First-principles data

Crystal  Space group  System  Functional  Remark  Result
GaLaO$_{3}$  #74  -1.6% (010) biaxial strain  PET-MAD-S 1.6 (machine-learned potential)  -  strain energy E$_{s}$ 6.133 meV atom⁻¹; mean biaxial stress (tension positive) -5.316 GPa
alpha-CuInSe$_{2}$  -  +0.5% (110) biaxial strain  PET-OMAD-S (machine-learned potential)  -  strain energy E$_{s}$ 0.364 meV atom⁻¹; mean biaxial stress (tension positive) 0.481 GPa
HfPt$_{2}$SSe$_{5}$  -  two-dimensional structure, uniaxial ε = -1% along the shortest lattice translation  MACE-MPA-0 (machine-learned potential)  -  strain energy E$_{s}$ 0.783 meV atom⁻¹; uniaxial stress (tension positive) -0.660 N/m
Sn2Ge3Se3Te2  R3m  +2.4% uniaxial strain along [010], other dimensions held  DFT-PBEsol  -  strain energy E$_{s}$ 4.101 meV atom⁻¹; uniaxial stress (+ tensile, − compressive) 2.200 GPa
ordered In$_{0.5}$Al$_{0.5}$As  #156  +1.2% strain applied along the [0001] axis  PET-OMAD-S (machine-learned potential)  -  strain energy E$_{s}$ 1.140 meV atom⁻¹; uniaxial stress (+ tensile, − compressive) 1.223 GPa
Ga$_{4}$O$_{8}$Sn  #12  +3% (100) biaxial strain  MACE-MPA-0 (machine-learned potential)  -  strain energy E$_{s}$ 17.88 meV atom⁻¹; mean biaxial stress (tension positive) 7.780 GPa
Ba$_{2}$CaMoO$_{6}$  #225  -1.5% (001) biaxial strain  DFT-PBE  -  strain energy E$_{s}$ 5.794 meV atom⁻¹; mean biaxial stress (tension positive) -3.963 GPa
ordered Si$_{0.5}$Ge$_{0.25}$Sn$_{0.25}$  #156  +0.75% strain applied along the [11$\bar{2}$0] axis  DFT-PBE  -  strain energy E$_{s}$ 0.457 meV atom⁻¹; uniaxial stress (+ tensile, − compressive) 0.840 GPa
OSSn$_{2}$  -  two-dimensional structure, in-plane ε$_{xx}$ = ε$_{yy}$ = +2%  PET-MAD-S 1.6+D3(BJ) (machine-learned potential)  -  strain energy E$_{s}$ 3.797 meV atom⁻¹; mean in-plane 2D stress (positive = tensile) 0.692 N/m
Ag$_{3}$Au  #59  +2.4% axial strain along [010] at fixed cross-section  PET-OMat-S (machine-learned potential)  -  strain energy E$_{s}$ 4.284 meV atom⁻¹; uniaxial stress (+ tensile, − compressive) 3.081 GPa
ClCu  #141  +0.8% strain applied along the [100] axis  DFT-PBE  -  strain energy E$_{s}$ 0.066 meV atom⁻¹; uniaxial stress (+ tensile, − compressive) 0.114 GPa
ε-InSe  #187  -2.4% biaxial strain parallel to (0001), zero out-of-plane strain  PBE+D3(BJ)  -  strain energy E$_{s}$ 9.549 meV atom⁻¹; mean biaxial stress (tension positive) -2.271 GPa
GeSi2O6  C222  -1.6% uniaxial strain along [100]  MACE-MPA-0 (machine-learned potential)  -  strain energy E$_{s}$ 1.491 meV atom⁻¹; uniaxial stress (+ tensile, − compressive) -1.982 GPa
ordered W$_{0.8}$Mo$_{0.2}$N  #187  -1% (0001) biaxial strain  SevenNet-0 (machine-learned potential)  -  strain energy E$_{s}$ 5.134 meV atom⁻¹; mean biaxial stress (tension positive) -8.156 GPa
GeSe  -  two-dimensional structure, in-plane ε$_{xx}$ = ε$_{yy}$ = -3%  DFT (LDA)  -  strain energy E$_{s}$ 19.77 meV atom⁻¹; mean in-plane 2D stress (positive = tensile) -2.909 N/m
3C-CSi  #216  +2% (111) biaxial strain  DFT-PBE  -  strain energy E$_{s}$ 14.04 meV atom⁻¹; mean biaxial stress (tension positive) 10.54 GPa
ordered AlP$_{0.5}$As$_{0.5}$  #115  applied [001]–[110] shear of +4.5%  PET-MAD-S 1.6 (machine-learned potential)  -  strain energy E$_{s}$ 7.533 meV atom⁻¹; shear component of the stress tensor 2.550 GPa
BaO$_{9}$Sn$_{3}$Sr$_{2}$  #123  +2.4% strain applied along the [110] axis  PET-OMAD-S (machine-learned potential)  -  strain energy E$_{s}$ 5.273 meV atom⁻¹; uniaxial stress (+ tensile, − compressive) 5.153 GPa
BaSrCr2O6  Fm-3m  +2% biaxial strain in the (001) plane  PET-OMat-S (machine-learned potential)  -  strain energy E$_{s}$ 4.254 meV atom⁻¹; mean biaxial stress (tension positive) 3.127 GPa
A-type La$_{2}$O$_{3}$  -  applied [1$\bar{1}$00]–[11$\bar{2}$0] shear of +6.75%  DFT-PBEsol  -  strain energy E$_{s}$ 9.752 meV atom⁻¹; shear component of the stress tensor 2.890 GPa
Zr3HfO8  Pmm2  -1.5% uniaxial strain along [100]  SevenNet-l3i5 (machine-learned potential)  -  strain energy E$_{s}$ 1.563 meV atom⁻¹; uniaxial stress (+ tensile, − compressive) -2.897 GPa
ordered Ga$_{0.5}$Al$_{0.5}$N  #31  +2.4% strain applied along the [100] axis  PET-OMat-S (machine-learned potential)  -  strain energy E$_{s}$ 5.761 meV atom⁻¹; uniaxial stress (+ tensile, − compressive) 6.796 GPa
layered LiO$_{2}$Ti  -  +1.6% strain applied along the [1$\bar{1}$00] axis  DFT-PBE  doubtful: it includes the strain energy of another functional's geometry  strain energy E$_{s}$ -0.846 meV atom⁻¹
SSeW  -  two-dimensional structure, in-plane ε$_{xx}$ = ε$_{yy}$ = +2%  PET-OMat-S+D3(BJ) (machine-learned potential)  -  strain energy E$_{s}$ 11.49 meV atom⁻¹; mean in-plane 2D stress (positive = tensile) 2.944 N/m
AlNa$_{3}$P$_{2}$  #15  -4.5% biaxial strain parallel to (001), zero out-of-plane strain  PET-OMat-S+D3(BJ) (machine-learned potential)  -  strain energy E$_{s}$ 19.85 meV atom⁻¹; mean biaxial stress (tension positive) -3.768 GPa
thortveitite-type Mn$_{2}$O$_{7}$P$_{2}$  -  -1% (100) biaxial strain  SevenNet-0 (machine-learned potential)  -  strain energy E$_{s}$ 1.298 meV atom⁻¹; mean biaxial stress (tension positive) -1.748 GPa
Ge$_{2}$PbSn  #31  -1% (001) biaxial strain  PET-OMat-S (machine-learned potential)  -  strain energy E$_{s}$ 1.179 meV atom⁻¹; mean biaxial stress (tension positive) -0.594 GPa
ordered Si$_{1.5}$Ge$_{0.5}$C  #44  -3% biaxial strain parallel to (001), zero out-of-plane strain  DFT-r2SCAN  doubtful  strain energy E$_{s}$ 28.53 meV atom⁻¹
2H-CuGaO$_{2}$  #194  -1% (0001) biaxial strain  WC  -  strain energy E$_{s}$ 1.799 meV atom⁻¹; mean biaxial stress (tension positive) -2.844 GPa
C$_{2}$NTa$_{6}$  #149  +1.5% (0001) biaxial strain  MACE-MPA-0 (machine-learned potential)  -  strain energy E$_{s}$ 8.175 meV atom⁻¹; mean biaxial stress (tension positive) 6.205 GPa
Ga8P3As2Sb3  Pm  -1.2% biaxial strain in the (100) plane  SevenNet-0 (machine-learned potential)  -  strain energy E$_{s}$ 2.079 meV atom⁻¹; mean biaxial stress (tension positive) -1.146 GPa
GeSiO4  I-4  -2% biaxial strain in the (001) plane  WC  -  strain energy E$_{s}$ 1.215 meV atom⁻¹; mean biaxial stress (tension positive) -0.645 GPa